Calculated properties

LaAu2Li2 in I4/mmm by r²SCAN+D3(BJ) -> N(E) within ~0.2 eV of E_F 0.456 states/eV per atom
In3ScZr2 in Cmmm, under biaxial strain of -3.6% in the (010) plane, other dimensions fixed by r2SCAN -> N(E) within ~0.2 eV of E_F 0.697 states/eV per atom, strain energy per atom 41.52 meV per atom, mean in-plane stress σ_∥ (positive = tensile) -9.071 GPa
AgIn5 in P4/mmm by PBEsol -> N(E) within ~0.2 eV of E_F 0.415 states/eV per atom
SnGe3 in R3m, at 0.5 GPa by optPBE-vdW -> N(E) within ~0.2 eV of E_F 0.057 states/eV per atom
infinite-layer CuO2Sr in P4/mmm, (100) biaxial strain, ε = -3.6% by LDA -> N(E) within ~0.2 eV of E_F 0.178 states/eV per atom, average v_F 6.658 10⁵ m/s, strain energy per atom 28.79 meV per atom, mean in-plane stress σ_∥ (positive = tensile) -10.78 GPa
Mn3RhTi4 in P4/mmm, uniaxially strained by -4.5% along [110] by r²SCAN-L (remark: doubtful: the average over energy may be far from the value at the Fermi level itself, and can even change the other way) -> N(E) within ~0.2 eV of E_F 0.841 states/eV per atom
STeV in I2_12_12_1 by PBEsol -> N(E) within ~0.2 eV of E_F 0.611 states/eV per atom, near-E_F spin polarization 95.76 %, maximum local spin moment 1.125 Bohr magnetons
CeFSe in P6_3/mmc, cell parameters taken from CeSF by PBEsol (remark: doubtful) -> N(E) within ~0.2 eV of E_F 3.428 states/eV per atom
AgMgNi2Sc4 in R-3m by r2SCAN -> N(E) within ~0.2 eV of E_F 0.764 states/eV per atom, Voigt–Reuss–Hill shear modulus 25.67 GPa, Young's modulus (Voigt–Reuss–Hill average) 70.13 GPa, elastic stiffness coefficient c11 125.5 GPa, elastic stiffness coefficient c12 69.94 GPa, elastic stiffness coefficient c13 69.06 GPa
CoO2Pd delafossite, sheared by +3% between the [1-100] and [0001] axes by HSE06 -> N(E) within ~0.2 eV of E_F 0.077 states/eV per atom, strain energy per atom 1.961 meV per atom, shear stress τ 2.066 GPa
Zr2Ti4GeAs2 in Amm2, at 4.5 GPa by WC -> N(E) within ~0.2 eV of E_F 0.532 states/eV per atom
Ag9Cu in P4/m, -3% biaxial strain in the (100) plane by N12 -> N(E) within ~0.2 eV of E_F 0.272 states/eV per atom
Co3NiSi4Zr2 in P-4m2 by r2SCAN -> N(E) within ~0.2 eV of E_F 0.414 states/eV per atom, near-E_F spin polarization 6.33 %, maximum local spin moment 0.997 Bohr magnetons
BMoNb in Cmcm by PBEsol -> N(E) within ~0.2 eV of E_F 0.409 states/eV per atom
Al2Co3 in P4/mmm, (001) biaxial strain, ε = +0.5% by OFR2 -> N(E) within ~0.2 eV of E_F 0.620 states/eV per atom, near-E_F spin polarization -20.64 %, maximum local spin moment 1.886 Bohr magnetons
AgCu2Sc2 in I4/mmm by r²SCAN+rVV10 -> N(E) within ~0.2 eV of E_F 0.514 states/eV per atom
As2CrMo in Pmc2_1 by r²SCAN-L -> N(E) within ~0.2 eV of E_F 0.811 states/eV per atom
Ti3NbC2N2 in R3m by SCAN+rVV10 -> N(E) within ~0.2 eV of E_F 0.355 states/eV per atom
AlB2-type plutonium diboride, uniaxially strained by +1% along [0001] by PBEsol (remark: not the ground state) -> N(E) within ~0.2 eV of E_F 1.769 states/eV per atom, average v_F 1.356 10⁵ m/s, near-E_F spin polarization 71.43 %, maximum local spin moment 3.644 Bohr magnetons, strain energy per atom 1.154 meV per atom, σ (uniaxial, tension positive) 3.002 GPa
AgPt6Zr in P4/mmm, (001) biaxial strain, ε = +1.2% by SCAN -> N(E) within ~0.2 eV of E_F 0.853 states/eV per atom
Cu2Al3 in P-3m1, +2.4% uniaxial strain along [1-100], other dimensions held by MGGAC -> N(E) within ~0.2 eV of E_F 0.222 states/eV per atom
ClO4Sc2Sm in P4/mmm by r2SCAN -> N(E) within ~0.2 eV of E_F 0.527 states/eV per atom, near-E_F spin polarization 100 %, maximum local spin moment 4.959 Bohr magnetons
C3Ge3Si4 in R3m by PBEsol -> N(E) within ~0.2 eV of E_F 0.178 states/eV per atom
Cr3W4 in R-3m by r2SCAN -> N(E) within ~0.2 eV of E_F 0.562 states/eV per atom